{"compound": "manganese incorporated on the nickel sublattice at the Σ5 (210) symmetric tilt grain boundary about [001] in CsCl-type NiAl", "system": "5.45 solute atoms/nm²", "method": "r2SCAN", "remark": "the solute changed the boundary's structure", "shortest Mn-Ni distance [Å]": 2.51, "shortest Mn-Al distance [Å]": 2.60, "shortest Mn-Mn distance [Å]": 2.86, "Bader charge of the Mn solute [e]": -0.05, "expansion normal to the boundary, relative to the clean one [Å]": 0.32, "magnetic moment of the Mn solute [μB]": 3.50}
{"compound": "gas-phase ligand-exchange reaction GeH4 + Al(C2H5)3 → GeH3CH2CH3 + AlH(C2H5)2", "method": "CCSD(T)//ωB97X-D3(BJ)", "remark": "not checked against measurements", "reaction enthalpy at 298 K [kJ/mol]": 5.2}
{"compound": "reactant complex of the gas-phase protolysis TiCpCl3 + HCOOH → Ti(HCOO)Cl3 + CpH", "system": "singlet state", "method": "PW6B95-D3(BJ)//ωB97X-D3(BJ)", "remark": "not checked against measurements", "enthalpy at 298 K relative to the separated reactants [kJ/mol]": -30.0}
{"compound": "gas-phase proton-transfer reaction Ta(NH2)2I3 + NH3 → Ta(NH2)3I2 + HI", "method": "ωB97X-D3(BJ)", "reaction entropy at 298 K and 1 bar [J/(mol K)]": -1.3, "zero-point contribution to the reaction enthalpy [kJ/mol]": -12.6}
{"compound": "crystalline InGaZnO4 (R3m) at a substitutional V doping level of 1.4×10²¹/cm³ (Zn-site fraction 11.1%)", "system": "host crystal with unmixed Ga and Zn layers at its undoped r2SCAN lattice constants, regularly spaced neutral dopants, without spin-orbit effects", "method": "LAK on r²SCAN geometries", "remark": "not checked against measurements", "dopant scattering potential for electrons (rms matrix element times cell volume, between states 0.73 Å⁻¹ apart and 1.51 eV from the band edge) [eV Å³]": 24}
{"compound": "adsorbed HCOOH on Rh(111) (cyclopentadienyl precoverage 1.3 nm⁻²)", "system": "in-plane cell area 1.57 nm²", "method": "r²SCAN+rVV10//rev-vdW-DF2", "remark": "the same calculation in rev-vdW-DF2 missed its lab check on clean surfaces; an adsorbed state may be short-lived; the slab's lower magnetic state isn't used; the clean surface's cell may differ in width", "change in adsorption energy from the clean surface (positive if weaker) [eV]": 0.06}
{"compound": "bare rutile SnO2(110)", "system": "ordered monolayer of the amine C8H19N (R-NH2 → RNH2*, R = octyl), 3.11 molecules per nm², 2 per cell", "method": "r²SCAN+rVV10 on rev-vdW-DF2 geometries", "remark": "this kind of calculation missed its lab check; sensitive to the slab's thickness; such changes were mostly too negative", "change in work function on coating (the step in the vacuum level, with no band bending) [eV]": -2.51}
{"compound": "Si2CN4", "space_group": "Aea2", "system": "substitutional Ir impurity at the Si site", "method": "r²SCAN with HSE06 band edges", "remark": "spin-orbit coupling matters here, and is left out; less sure for a partly filled d or f shell; a charge may not be stable; the carriers may be the host's own; the host's gap may be too narrow", "transition level above valence band (+2/+1) [eV]": 0.20, "transition level below conduction band (+2/+1) [eV]": 5.57}
{"compound": "Mo", "space_group": "Im-3m", "system": "cleavage through a sheet of interstitial H in the (100) plane, Γ_H = 5.03 nm⁻² (1 per 2 primitive 2D cells), cell charge q = 0, cleaved between atomic planes spaced by 1.58 Å", "method": "PBEsol on rescaled r²SCAN geometries", "remark": "not checked against measurements; may be of another magnetic state", "change in the rigid work of separation per H atom (from the pure crystal's) [eV]": -1.46, "peak traction (in rigid separation, estimated at r2SCAN's peak opening) [GPa]": 36.9, "relative change in the peak traction (from the pure crystal's, estimated at r2SCAN's peak opening) [%]": -12.6}
{"compound": "monoclinic HfO2", "space_group": "P21/c", "system": "Hg on Hf's site, charge -1, spin 1/2, about C1 symmetry", "method": "DD-PBE0 on HSE06 geometries", "net spin on all the Hf atoms [electrons]": -0.01, "net spin on all the Hg atoms [electrons]": 0.20, "net spin on all the O atoms [electrons]": 0.82}
{"compound": "non-crystalline HfO2 on top of a single WS2 monolayer", "system": "O atom (bonded to 3 Hf at 2.04 to 2.51 Å; 1.9 Å from the defect's centre; 2.8 Å into the amorphous HfO2 from the interface) at an O vacancy (charge +2; 2.1 Å into the amorphous HfO2 from the interface) in a stack", "method": "PBEsol ΔSCF on HSE06+D3(BJ) geometries", "remark": "atoms' shifts narrowly missed their lab check; one small model of the interface; includes a wider rearrangement of the stack", "core-level O 1s binding-energy shift (relative to the same atom without the defect) [eV]": 0.44, "initial-state part of the O 1s shift (relative to the same atom without the defect) [eV]": 0.56, "final-state (screening) part of the O 1s shift (relative to the same atom without the defect) [eV]": -0.12}
{"compound": "H at an interstitial site in amorphous In-Al-Zn oxide (In:Al:Zn = 3:1:2 at. ratio)", "system": "realization no. 4 of the 154-atom cell, electron chemical potential at the CBM, atomic reference ½H2", "method": "HSE06", "remark": "a learned potential made the glass; not checked against measurements", "formation energy at the most stable site (charge +1) [eV]": -1.20, "formation energy at the most stable site (charge -1, counting only the hydride at -1) [eV]": 0.84}
{"compound": "Ga-Zn-O in the amorphous phase (Ga:Zn at. ratio 1:1)", "system": "Zn atom (with a share of the trapped electrons; neighbours O at 1.97, 2.03 and 2.09 Å; nearest metal Ga at 2.43 Å; 1.87 Å from the defect) at an O vacancy with one H 2.8 Å away (charge -1; as H on metal; the missing O was bonded to 2 Ga and 1 Zn; the metals nearest to the vacant site are Ga at 1.5 Å, Zn at 1.9 Å, Ga at 2.1 Å, Zn at 3.3 Å and Ga at 3.4 Å)", "method": "LAK ΔSCF on r²SCAN geometries", "remark": "not checked against measurements; a learned potential made the glass; metals trap two of the electrons; without the cell's charged background, about 0.2 eV higher per unit of positive charge", "core-level Zn 2p binding-energy shift (relative to its element's mean in the defect-free film) [eV]": -0.16}
{"compound": "InGaZnO4", "space_group": "P2/m", "system": "defect pair of a substitutional N impurity at the O site and a vacancy on the In sublattice, Ga and Zn ordered in rows, charge +1, spin 1/2, on the In site with 6 O at a mean 2.19 Å and the O site with 1 Ga and 3 In at a mean 2.15 Å, about C1 symmetry, nucleus: Ga with 5 O at 1.86 to 2.11 Å, 2.95 Å from the atom with the most spin", "method": "DD-PBE0 on HSE06 geometries", "remark": "the isotropic part lacks core polarization", "isotropic ⁶⁹Ga hyperfine coupling a [MHz]": 22.9, "axial ⁶⁹Ga hyperfine coupling b (A∥ = a + 2b) [MHz]": 1.75}
{"compound": "gas-phase protolysis of the iridium hexafluoroacetylacetonate Ir(hfac)(CO)2 by HCl to IrCl(CO)2 + enol Hhfac", "system": "Hhfac: hexafluoroacetylacetone (enol), hfac: hexafluoroacetylacetonate", "method": "transition-state theory with Eckart tunneling on ωB97M-V//ωB97X-D3(BJ)", "remark": "this method missed its lab check on rates", "log10 of the rate constant in cm³ molecule⁻¹ s⁻¹ (100 °C, high-pressure limit)": -23.6, "log10 of the rate constant in cm³ molecule⁻¹ s⁻¹ (200 °C, high-pressure limit)": -21.3, "log10 of the rate constant in cm³ molecule⁻¹ s⁻¹ (300 °C, high-pressure limit)": -19.8, "log10 of the rate constant in cm³ molecule⁻¹ s⁻¹ (400 °C, high-pressure limit)": -18.7}
{"compound": "zinc-blende SiGe", "system": "substitutional Co impurity at the Si site, an ordered alloy, charge -1, spin 1, about Cs symmetry, nucleus: Si with 4 Ge at 2.41 to 2.42 Å, 3.85 Å from the atom with the most spin, mean of 2 alike", "method": "r²SCAN on HSE06 geometries", "net spin on the atom (in its Voronoi cell) [electrons]": -0.014}
{"compound": "β-Si3N4(0001) surface with 6.0 NH2/nm² and 6.0 NH/nm²", "system": "reaction N-Zr(C5H5)(NH2)(NMe2)* + NH3 → N-Zr(C5H5)(NH2)2* + HNMe2 (co-reactant's ligand exchange; following N-H* + ZrCp(NMe2)3 → N-Zr(C5H5)(NMe2)2* + HNMe2 and then N-Zr(C5H5)(NMe2)2* + NH3 → N-Zr(C5H5)(NH2)(NMe2)* + HNMe2; the grafted Zr is bonded to one NH of the surface), in-plane supercell area of 1.50 nm²", "method": "HSE06-D3(BJ)//r²SCAN+rVV10", "calculated gap of the thin slab with its surface states (before the step) [eV]": 4.19, "highest occupied level of the slab (before the step, relative to vacuum) [eV]": -5.04, "lowest unoccupied level of the slab (before the step, relative to vacuum) [eV]": -0.85, "calculated gap of the thin slab with its surface states (at the transition state) [eV]": 4.04, "calculated gap of the thin slab with its surface states (after the step, with any gaseous product gone) [eV]": 4.18, "highest occupied level of the slab (after the step, with any gaseous product gone, relative to vacuum) [eV]": -5.01}
{"compound": "formation of SiH2F(GeH3) and H2O from HF and SiH2(OH)(GeH3) in aqueous solution", "system": "1 M undissociated species in pure water, implicit solvent only", "method": "r²SCAN-D4/SMD//B3LYP-D4", "remark": "checked against only a few measurements; the continuum hydrates HF too weakly", "Gibbs energy of reaction at 25 °C [kJ/mol]": -32.2}
{"compound": "interstitial molecular O2 in amorphous gallium zinc oxide (Ga:Zn = 5:1)", "method": "HSE06 (relaxed in HSE06)", "remark": "a learned potential made the glass; not checked against measurements, and a related check on crystals missed", "standard deviation over sites beside voids of the effective correlation energy U [eV]": 0.31}
{"compound": "wurtzite ZnO", "space_group": "P63mc", "system": "Cu on Zn's site next to N on O's site, charge -1, spin 1/2, about C3v symmetry, nucleus: O with 3 Zn at 1.95 Å and 1 Cu at 2.04 Å, 2.04 Å from the atom with the most spin, mean of 3 alike", "method": "HSE06", "net p spin on the atom (in its PAW sphere) [electrons]": 0.021}
{"compound": "amorphous In-Ga-Zn oxide (In:Ga:Zn = 5:1:6)", "system": "In atom (neighbours O at 2.05, 2.11, 2.12, 2.22 and 2.26 Å; nearest metal Zn at 3.01 Å; 2.66 Å from the defect) at interstitial H (charge +1; as a hydroxyl; nearest metals Ga at 2.6 Å, In at 2.7 Å, In at 2.8 Å, In at 2.9 Å and Zn at 3.3 Å)", "method": "r²SCAN ΔSCF", "remark": "not checked against measurements; a learned potential made the glass; without the cell's charged background, about 0.2 eV higher per unit of positive charge", "core-level In 3d binding-energy shift (relative to its element's mean in the defect-free film) [eV]": 0.51}
{"compound": "second transition state in the aqueous cleavage of the Si-C bond of SiF3-CH2Cl (a cluster model of a low-k film, as made or after a plasma) by water", "system": "3 further explicit waters, in pure water, associative path; at this point: H transfer", "method": "B3LYP-D4/C-PCM", "Si-C distance (bond to the leaving group) [Å]": 1.891, "magnitude of the imaginary frequency [cm-1]": 485}
{"compound": "α-cristobalite SiO2(101) with 4.9 single silanols per nm²", "system": "band of the Si-O stretch of OH bonded to Si (mixed with the bend of OH bonded to Si; motion of the slab's own bonds; the higher in wavenumber of 2 such; 2 modes per cell) at the reacting site before the step O-H* + Hf(MeCp)2Me(OMe) → O-Hf(MeCp)2Me* + MeOH, 1.6 nm² cell", "method": "rev-vdW-DF2", "mean length of the stretching bonds [Å]": 1.644}
{"compound": "a-In–Ga–Zn–O with cation ratio In:Ga:Zn = 3:1:1", "system": "metal atom (of those within 4 Å) whose 1s level changes most at an O vacancy (charge +2)", "method": "HSE06 on r²SCAN geometries", "remark": "such values missed their lab check; a learned potential made the glass; some sites include a lasting rearrangement of the glass", "size of the quadrupole coupling C_Q of ⁶⁷Zn (mean over 8 sites where that is Zn) [MHz]": 42.2, "size of the quadrupole coupling C_Q of ⁶⁷Zn (lowest of 8 sites where that is Zn) [MHz]": 23.0, "size of the quadrupole coupling C_Q of ⁶⁷Zn (highest of 8 sites where that is Zn) [MHz]": 51.5, "scatter (1σ) of the size of the quadrupole coupling C_Q of ⁶⁷Zn (over 8 sites where that is Zn) [MHz]": 10.3, "size of the quadrupole coupling C_Q of ⁶⁷Zn (mean over the 3 sites where it's bonded to 3 O) [MHz]": 48.3, "size of the quadrupole coupling C_Q of ⁶⁷Zn (mean over the 5 sites where it's bonded to 4 O) [MHz]": 38.6}
{"compound": "reaction Si2H6* → 2 SiH3* on Si-terminated CoSi2(111) precovered with 1.3 iPr-amd per nm²", "system": "1.49 nm² cell, iPr-amd: N,N'-diisopropylacetamidinate", "method": "RPBE//rev-vdW-DF2", "remark": "the reactant is unbound in this method, so this means little", "activation barrier from the adsorbed reactant [eV]": 2.17}
{"compound": "cubic Y2O3", "space_group": "Ia-3", "system": "interstitial H next to interstitial H, charge 0, C1 symmetry, local vibrational mode: the 3rd highest of 6", "method": "RPBE at r²SCAN's lattice", "remark": "the structure may be metastable in r2SCAN", "harmonic wavenumber [cm-1]": 1111}
{"compound": "bare Ru(0001)", "system": "C atom (bonded to H and 2 C, and to Ru of the surface; C-C 1.44 to 1.45 Å, C-surface Ru 2.42 Å) of intact adsorbed Mo(C6H6)2, coverage 0.99 per nm²", "method": "RPBE ΔSCF on r²SCAN+rVV10 geometries", "remark": "its lab check passed, but had no case like this; partly dissociated, with a bond stretched by over 18%; at best metastable, as a reacted form is lower", "core-level C 1s binding energy (from the Fermi level, calibrated to one measured line) [eV]": 284.51}
{"compound": "4H-SiC", "system": "defect pair of a substitutional P impurity at the Si site and a vacancy on the Si sublattice, Si h site and Si k site, spin polarization 3 μB at q=0, 2 μB at q=-1, metastable atomic arrangement at q=-1", "method": "HISS", "remark": "the spin is unsure; such values missed their lab check", "emission width at 0 K (electron capture at charge 0) [eV]": 0.31, "emission width at 0 K (hole capture at charge -1) [eV]": 0.41}
{"compound": "H at an interstitial site in amorphous In-Sn-Zn oxide (In:Sn:Zn = 1:1:1 at. ratio)", "system": "150-atom supercell, sample 2", "method": "r2SCAN", "remark": "a learned potential made the glass; not checked against measurements; the RPA puts such levels lower in energy", "transition level below conduction band (+1/-1, between each charge's most stable site, counting only the hydride at -1) [eV]": -1.37, "transition level below conduction band (+1/-1, between each charge's most stable site) [eV]": -0.88}
{"compound": "HfO2 (polar orthorhombic, No. 29) doped with La and Nb on 6.25% and 6.25% of the cation sites respectively", "system": "(001)-oriented film at +2% epitaxial strain, biaxial, one Hf28La2Nb2O64 special quasirandom structure, uniform switching through the Pbcm phase, oxygen ions passing through the cation planes", "method": "PBEsol", "remark": "the same calculation in r2SCAN+rVV10 missed its lab check; real films switch at far lower fields", "intrinsic coercive field from the path's steepest slope (forward) [MV/cm]": 16.7, "intrinsic coercive field from the path's steepest slope (backward) [MV/cm]": 16.4}
{"compound": "HfO2 in the tetragonal P42/nmc structure with Ho replacing 6.25% of the cations, charge-balanced by vacancies on 1.56% of the O sites", "system": "zero pressure, one Hf30Ho2O63 SQS", "method": "r2SCAN", "remark": "the same calculation in r2SCAN+rVV10 missed its lab check; the tetragonal cell has distorted in this method", "energy relative to the polar Pca21 phase [meV per formula unit]": 43.2}
{"compound": "amorphous GaF3", "system": "ligand transfer F* + Hacac → acac* + HF, which hands acac to a top Ga atom (originally bonded to 5 F), surface area of 1.39 nm² per cell", "method": "HSE06-D3(BJ)//r²SCAN+rVV10", "remark": "not checked against measurements; one site of one small amorphous model; other bonds change too", "reaction energy (from the separated reactants to the adsorbed products, before desorption) [eV]": -1.04}